DFT results

Formula; Space group; Case; Theory; Remark; Result
interstitial hydrogen in amorphous indium gallium zinc oxide (In:Ga:Zn = 2:3:1); -; charge +1, hydroxyl O bonded to Ga at 2.03, 2.05 and 2.28 Å, next O at 1.96 Å from H; r2SCAN meta-GGA; "a learned potential made the glass; this method's wavenumbers just missed their lab check"; "calculated harmonic O-H stretch frequency 3477 cm⁻¹; d(O–H) 0.978 Å; H Bader charge 0.59 e"
Pca2_1 ZrO2 (001) slab in vacuum (12 cation layers); -; polar c axis, 27 Å² surface cell with 2 H2O adsorbed per face and 1 H⁺ moved from the P+ face to the P− face; r2SCAN on r2SCAN+rVV10 geometries; not checked against measurements; "surface energy (mean of both faces, relative to the crystal and free H2O at 0 K) -0.23 J m-2; relative energy ΔE taking the bulk m-phase (P21/c) and isolated H2O at 0 K as zero 18.8 meV per cation; parent-crystal ΔE vs. bulk monoclinic (P21/c) 50.0 meV per cation"
AlN(0001) with 0.75 ML NH2 and 0.25 ML NH3 together capping every top Al atom; -; "O atom (in CHO2, which has no bond to the surface; bonded to C; accepting 2 H bonds from N; one of 2 alike) of reacted HCOOH (split into CHO2 (with no bond to the surface) and H (on N)), adsorbate coverage of 1.00 per nm²"; r2SCAN ΔSCF on r2SCAN+rVV10 geometries; "not checked against measurements; the slab has an unscreened polarization field; other products may be lower"; "chemical shift ΔEb of the oxygen 1s binding energy relative to oxygen bonded to carbon in HCOOH vapour -4.11 eV; O 1s CLS in the initial-state approximation, relative to O bonded to C in isolated HCOOH molecules -2.37 eV; O 1s final-state shift (screening part only) vs. C-bonded O in HCOOH(g) -1.74 eV"
defect complex of an oxygen vacancy and an added nitrogen atom near the a-SiO2/a-InGaZnO4 heterointerface (model 2); -; a-InGaZnO4 side of interface 1, d = 0.5 Å; HISS; "one site in one model; includes a wider rearrangement of the stack; not checked against measurements"; "binding energy of N relative to a free N atom (positive if bound), charge state +1 before and after binding 2.69 eV; binding energy of N relative to a free N atom (positive if bound), charge state 0 before and after binding 4.82 eV; N binding energy with EF at the conduction band edge of a-InGaZnO4 (free-atom reference, positive = bound) 5.84 eV"
the reaction AlCpCl2* → AlCpCl* + Cl* on Al-terminated Al3Ta(110); -; -; optB88-vdW//rev-vdW-DF2; this method puts whole depositions too far uphill; ΔE of reaction with adsorbates at infinite separation 0.49 eV
titanium monosilicide; Pnma, orthorhombic; freestanding NW (wire axis ∥ [001], D = 0.82 nm), 18-atom Ti9Si9 repeat unit, axial transport at 300 K, atomic-sphere projection; r2SCAN meta-GGA; "magnetic here, unlike the bulk, perhaps spuriously; very sensitive to the Fermi level; a lower magnetic state may have been missed"; proportion of the total ballistic conductance G_bal on atoms with reduced coordination 91.0 %
the Σ3 (77-5)/(-1 -1 11)[1-10] asymmetric tilt grain boundary in fcc Al; -; -; RPBE; not checked against measurements; work of separation 1.35 J m-2
Ca and Zr co-doped wurtzite AlN (8.33% and 8.33% of cation sites, respectively); -; (0001) layer biaxially strained by -3%, one Al40Ca4Zr4N48 quasirandom cell, no configurational averaging; DFT-LDA; not checked against measurements; "unit-cell parameter a 3.093 Å; c-axis length 5.129 Å"